Calculated properties

hydroxylated m-HfO<sub>2</sub>(-111) with terminal and bridging OH coverages of 2.3 and 2.3 nm⁻², Hf atom (bonded to 4 Br, and to 2 O of the surface) of intact adsorbed HfBr4, coverage = 0.76/nm2; r²SCAN ΔSCF on r²SCAN+rVV10 geometries (remark: not checked against measurements; at best metastable, as a reacted form is lower; a bond of the surface opens; less sure for a transition metal in a compound); Hf 4f7/2 binding energy shift relative to Hf bonded to 4 Br in gas-phase HfBr<sub>4</sub> -1.78 eV; Hf 4f7/2 initial-state shift vs. Hf bound to 4 Br in HfBr<sub>4</sub>(g) -0.67 eV; screening contribution to the Hf 4f7/2 binding energy shift with respect to Hf bound to 4 Br atoms in gaseous HfBr<sub>4</sub> -1.11 eV